Simulation summary

Formula & System & Theory & Remark & Ionization energy [eV] \\
\hline
Al$_{2}$TeSe & isolated sheet & HSE06@PBE & doubtful & 5.72 \\